First-principles data

At the DFT-HSE06 level, the (010) facet of Li3SbNi2O6 (#12) (4.5 Å thick layer) shows a mean nearest-neighbour (NN) spacing of 1.976 angstrom, a film thickness (nucleus to nucleus) of 2.759 angstrom and a shortest nearest-neighbor distance of 1.961 angstrom. At the DFT-PBEsol level, the (100) facet of EuLi2GeS4 (#121) (13.0 Å thick layer) shows a mean nearest-neighbour (NN) spacing of 2.359 angstrom, a film thickness (nucleus to nucleus) of 12.51 angstrom and a shortest nearest-neighbor distance of 2.197 angstrom. At the DFT-r2SCAN level, the (11-20) facet of Co2ZrP2 (#164) (5.4 Å thick layer) shows a mean nearest-neighbour (NN) spacing of 2.219 angstrom, a film thickness (nucleus to nucleus) of 3.759 angstrom and a shortest nearest-neighbor distance of 2.091 angstrom. According to DFT-r2SCAN, the (110) facet of Al3ZnNi4 (#123) (4.0 Å thick layer) has a mean nearest-neighbour (NN) spacing of 2.437 angstrom, a film thickness (nucleus to nucleus) of 2.293 angstrom and a shortest nearest-neighbor distance of 2.411 angstrom. According to DFT-r2SCAN, the (101) facet of In2CuPd3 (#123) (9.2 Å thick layer) has a mean nearest-neighbour (NN) spacing of 2.664 angstrom, a film thickness (nucleus to nucleus) of 8.131 angstrom and a shortest nearest-neighbor distance of 2.562 angstrom. According to DFT-r2SCAN, the (100) facet of BiIn2Sr (#59) (9.7 Å thick layer) has a mean nearest-neighbour (NN) spacing of 3.152 angstrom, a film thickness (nucleus to nucleus) of 7.454 angstrom and a shortest nearest-neighbor distance of 3.003 angstrom. According to DFT-r2SCAN, the (0001) facet of Fe3Mn (#194) (3.9 Å thick layer) has a mean nearest-neighbour (NN) spacing of 2.465 angstrom, a film thickness (nucleus to nucleus) of 2.880 angstrom and a shortest nearest-neighbor distance of 2.383 angstrom. According to DFT-r2SCAN, the (11-20) facet of Cd2KCsSb2 (#164) (4.8 Å thick layer) has a mean nearest-neighbour (NN) spacing of 3.153 angstrom, a film thickness (nucleus to nucleus) of 5.128 angstrom and a shortest nearest-neighbor distance of 2.800 angstrom. At the DFT-r2SCAN level, the (101) surface of Zr2BiO2 (I4/mmm) (10.6 Å film) shows a mean nearest-neighbour (NN) spacing of 2.284 angstrom, a film thickness (nucleus to nucleus) of 9.052 angstrom and a shortest nearest-neighbor distance of 1.987 angstrom. According to DFT-r2SCAN, the (100) facet of Pd2La2Ca (#127) (11.9 Å thick layer) has a mean nearest-neighbour (NN) spacing of 2.911 angstrom, a film thickness (nucleus to nucleus) of 10.46 angstrom and a shortest nearest-neighbor distance of 2.808 angstrom. According to DFT-r2SCAN, the (110) facet of PdMo2V3 (#123) (8.7 Å thick layer) has a mean nearest-neighbour (NN) spacing of 2.508 angstrom, a film thickness (nucleus to nucleus) of 6.406 angstrom and a shortest nearest-neighbor distance of 2.460 angstrom. According to DFT-PBEsol, a (110)-cut slab of MoTi2Mg (slab thickness of about 9 Å, indexed in the ordered cell, Mg atoms nearest the surface replaced with Ca) has a mean nearest-neighbour (NN) spacing of 2.647 angstrom, a thickness between the outermost atoms of 8.601 angstrom and a dNN between a substituted site and the rest of the film of 3.205 angstrom. At the DFT-r2SCAN level, the (100) facet of PdV2 (#129) (4.4 Å thick layer) shows a mean nearest-neighbour (NN) spacing of 2.422 angstrom, a film thickness (nucleus to nucleus) of 3.521 angstrom and a shortest nearest-neighbor distance of 2.098 angstrom. At the HSE06+D3 level, a sheet of Hf3Se4Te2 (C2/m) (2 layers) shows a mean nearest-neighbour (NN) spacing of 2.705 angstrom, a thickness between the outermost atoms of 10.18 angstrom and a mean interlayer d-spacing of 6.595 angstrom. At the DFT-r2SCAN level, the (100) facet of Mg2Sr3Ba3 (#71) (8.9 Å thick layer) shows a mean nearest-neighbour (NN) spacing of 3.797 angstrom, a film thickness (nucleus to nucleus) of 6.504 angstrom and a shortest nearest-neighbor distance of 3.559 angstrom. At the DFT-PBEsol level, a (100)-cut slab of Al7Mg2Ca3 (slab thickness of about 14 Å, indexed in the ordered cell, Al atoms nearest the surface replaced with Ga) shows a mean nearest-neighbour (NN) spacing of 2.872 angstrom. At the DFT-HSE06 level, the (010) facet of InScN2 (#26) (12.2 Å thick layer) shows a mean nearest-neighbour (NN) spacing of 2.074 angstrom, a film thickness (nucleus to nucleus) of 9.989 angstrom and a shortest nearest-neighbor distance of 2.023 angstrom. At the DFT-HSE06 level, the (010) facet of InSc2Y3N6 (#65) (21.3 Å thick layer) shows a mean nearest-neighbour (NN) spacing of 2.284 angstrom, a film thickness (nucleus to nucleus) of 19.07 angstrom and a shortest nearest-neighbor distance of 2.165 angstrom. At the DFT-r2SCAN level, the (100) facet of FeHfP (#62) (15.5 Å thick layer) shows a mean nearest-neighbour (NN) spacing of 2.359 angstrom, a film thickness (nucleus to nucleus) of 14.94 angstrom and a shortest nearest-neighbor distance of 2.126 angstrom. According to r2SCAN+D3(BJ), a sheet of 2H-TaS2 (P63/mmc) (2 layers) has a mean nearest-neighbour (NN) spacing of 2.468 angstrom, a thickness between the outermost atoms of 9.268 angstrom and a mean interlayer d-spacing of 6.163 angstrom. According to DFT-HSE06, the (11-20) facet of SrBaLi2Sb2 (#164) (4.8 Å thick layer) has a mean nearest-neighbour (NN) spacing of 2.893 angstrom, a film thickness (nucleus to nucleus) of 2.798 angstrom and a shortest nearest-neighbor distance of 2.729 angstrom. According to DFT-r2SCAN, the (010) facet of CuAuSr2 (#11) (8.9 Å thick layer) has a mean nearest-neighbour (NN) spacing of 2.876 angstrom, a film thickness (nucleus to nucleus) of 6.856 angstrom and a shortest nearest-neighbor distance of 2.555 angstrom. At the DFT-r2SCAN level, the (100) facet of Al3Pd (#62) (13.4 Å thick layer) shows a mean nearest-neighbour (NN) spacing of 2.499 angstrom, a film thickness (nucleus to nucleus) of 11.68 angstrom and a shortest nearest-neighbor distance of 2.427 angstrom. At the DFT-r2SCAN level, the (001) facet of trinickel aluminide (#59) (4.3 Å thick layer) shows a mean nearest-neighbour (NN) spacing of 2.381 angstrom, a film thickness (nucleus to nucleus) of 2.514 angstrom and a shortest nearest-neighbor distance of 2.364 angstrom. According to DFT-HSE06, the (110) facet of lithium orthoantimonate (#13) (7.6 Å thick layer) has a mean nearest-neighbour (NN) spacing of 1.880 angstrom, a film thickness (nucleus to nucleus) of 6.597 angstrom and a shortest nearest-neighbor distance of 1.758 angstrom. At the DFT-HSE06 level, the (100) facet of BeNaP (#129) (9.4 Å thick layer) shows a mean nearest-neighbour (NN) spacing of 2.395 angstrom, a film thickness (nucleus to nucleus) of 7.874 angstrom and a shortest nearest-neighbor distance of 2.120 angstrom. At the DFT-PBEsol level, a (11-20)-cut slab of PdPtLa2 (slab thickness ca. 8 Å, Miller indices {110} in the underlying cubic lattice, Y substitution at the outermost La positions) shows a mean nearest-neighbour (NN) spacing of 2.774 angstrom, a thickness between the outermost atoms of 6.358 angstrom and a dNN between a substituted site and the rest of the film of 2.725 angstrom. At the DFT-PBEsol level, a (010)-cut slab of ZrAuInTe3 (slab thickness of about 8 Å, indexed in the ordered cell, In atoms nearest the surface replaced with Hg) shows a mean nearest-neighbour (NN) spacing of 2.856 angstrom, a thickness between the outermost atoms of 7.980 angstrom and a dNN between a substituted site and the rest of the film of 3.488 angstrom. According to DFT-PBEsol, a (111)-cut slab of molybdenum(IV) oxide (roughly 8 Å in thickness, outermost O sites occupied by S) has a mean nearest-neighbour (NN) spacing of 2.161 angstrom, a thickness between the outermost atoms of 8.426 angstrom and a dNN between a substituted site and the rest of the film of 2.480 angstrom. At the DFT-r2SCAN level, the (010) facet of AlZn2PdPt2Ti3 (#38) (6.4 Å thick layer) shows a mean nearest-neighbour (NN) spacing of 2.592 angstrom, a film thickness (nucleus to nucleus) of 4.621 angstrom and a shortest nearest-neighbor distance of 2.497 angstrom. At the DFT-r2SCAN level, the (010) facet of RhCoAs2 (#11) (5.3 Å thick layer) shows a mean nearest-neighbour (NN) spacing of 2.285 angstrom, a film thickness (nucleus to nucleus) of 3.662 angstrom and a shortest nearest-neighbor distance of 2.221 angstrom. At the DFT-r2SCAN level, the (110) facet of V3CaO8 (#12) (9.3 Å thick layer) shows a mean nearest-neighbour (NN) spacing of 1.734 angstrom, a film thickness (nucleus to nucleus) of 7.324 angstrom and a shortest nearest-neighbor distance of 1.595 angstrom.